Calculated properties

Task: estimate the ωB97M-V/SMD//B3LYP-D4 result for Ge-Si bond breaking by HF(aq) plus H3O⁺(aq) in SiGe modeled as a GeH2(OH)-SiH3 cluster (3 more waters included explicitly, 1 mol dm⁻³ etchant with its components already associated, proceeds associatively, not by the lowest path found) (remark: this method missed its lab check; ωB97M-V's barriers for Ge and SiGe are far above those from measured etch rates).
Answer: overall free-energy barrier ΔG‡ (25 °C, largest climb from the reactants or any earlier minimum) 173.4 kJ mol⁻¹

Task: estimate the ωB97M-V/SMD//B3LYP-D4 result for Ge–H cleavage of Ge(GeH3)3-H by NH2O⁻ (germanium cluster model, aqueous) (associative alternative to the lowest reaction path identified, at 1 M etchant with 3 more explicit waters) (remark: this method missed its lab check; the vibrations don't confirm a saddle; ωB97M-V's barriers for Ge and SiGe are far above those from measured etch rates).
Answer: overall free-energy barrier ΔG‡ (25 °C, largest climb from the reactants or any earlier minimum) 124.2 kJ mol⁻¹